Computed values

hydroxylated α-cristobalite SiO₂(101) (4.9 OH/nm², single silanols), etch step (*CH2)SiF2(CH3) + HF(g) → *CH3 + SiF3(CH3)(g) (HF breaking the last Si-C back bond), 1.63 nm² supercell / HSE06-D3(BJ)//r2SCAN+rVV10 with a ωB97M-V cluster correction (remark: not checked against measurements) / adsorption energy E_ads before reaction (negative = exothermic) -0.60 eV / reaction energy ΔEr (free reactants → free products) -1.10 eV / reaction energy ΔEr (free reactants to adsorbed products, desorption excluded) -1.48 eV / energy required to desorb the volatile reaction product 0.38 eV
H-covered Ge(110), reaction SnH4(g) + H* → SnH3* + H2(g) (exchange with a surface group; the two bonds swap partners) at a surface Ge atom, 1.36 nm² cell / ωB97M-V//r2SCAN+rVV10 with a CCSD(T) cluster correction (remark: not checked against measurements) / E_ads before reaction (negative = bound) -0.23 eV
(2×1) Si(100) with H on every dimer atom, one each, etch step Br2(g) → Br (on its neighbour Si) + Br (on the site's own Si), with the surface's Si-Si parted (the first reaction of Br2 near the Si-Si back bond of (*Si)2(*SiH)SiH), surface unit cell of 1.18 nm² / HSE06-D3(BJ)//r2SCAN+rVV10 (remark: not checked against measurements) / E_ads before reaction (negative = bound) -0.43 eV / product energy with respect to the separated reactants -2.76 eV
Cl-covered Si(001)-2×1, reaction P(SiH3)3(g) + Cl* → P(SiH3)2* + SiH3Cl(g) (exchange with a surface group; the two bonds swap partners) at a surface Ge atom next to Ge, 2.36 nm² cell / HSE06-D3(BJ)//r2SCAN+rVV10 (remark: not checked against measurements) / E_ads before reaction (negative = bound) -0.44 eV / net reaction energy including product desorption, from separated reactants to separated products -0.47 eV / E(adsorbed products) − E(separated reactants), before desorption -0.23 eV
clean Si(001)-2×1, with one As atom just under the site, reaction Si2H6(g) → Si2H5* + H* (dissociative adsorption) at the two atoms of one dimer (bare Si and bare Si), 2.36 nm² cell / rev-vdW-DF2//r2SCAN+rVV10 (remark: not checked against measurements) / E_ads before reaction (negative = bound) -0.57 eV / E_rxn (product vs. separated reactants) -2.12 eV
(0001) surface of β-Si₃N₄ covered with NH₂ (6.0 nm⁻²) and NH (6.0 nm⁻²), reaction N-SiH2I* + NH2 → N-SiH2(NH2)* + I (ligand's substitution by a radical; following N-H* + SiH2I2 → N-SiH2I* + HI; the grafted Si is bonded to one NH of the surface), 1.50 nm² surface cell / HSE06-D3(BJ)//r2SCAN+rVV10 with a ωB97M-V cluster correction (remark: not checked against measurements) / adsorption energy E_ads of the reactant (negative = exothermic) -0.12 eV / reaction energy after byproduct desorption, relative to the separated reactants -1.10 eV
otherwise H-covered 4H-SiC(11-20), reaction BH3(g) → BH2* + H* (dissociative adsorption; BH2 goes to the C atom and H to the Si atom) at two bonded surface atoms (bare Si and bare C), 1.07 nm² cell / HSE06-D3(BJ)//r2SCAN+rVV10 (remark: not checked against measurements; the adsorbed state is at another site) / E_ads before reaction (negative = bound) -1.02 eV
bare WZ ZnO (10-10) surface, etch step CHF3(g) → CHF2 (on 1 O) + F (on 2 Zn) (CHF3 breaking its C-F bond), 1.34 nm² supercell / r2SCAN+rVV10 (remark: not checked against measurements) / adsorption energy E_ads before reaction (negative = exothermic) -0.62 eV / energy of reaction (infinitely separated reactants to product) -1.16 eV
clean Si₀.₇₅Ge₀.₂₅(001)-(2×1) surface, reaction SiH4(g) → SiH3* + H* (dissociative adsorption) at the two atoms of one dimer (bare Si and bare Si), surface cell area 2.41 nm² / RPBE//r2SCAN+rVV10 (remark: not checked against measurements; one random arrangement of the alloy) / E_ads before reaction (negative = bound) 0.16 eV / E_rxn (product vs. separated reactants) -1.63 eV